Calculated properties

According to GGA-PBEsol, Fe6Ru [C2/m] (+3% [010] uniaxial strain) has a d_max from Ru to its first coordination shell of 2.865 Å and a strain averaged over the two transverse directions of -0.781 %.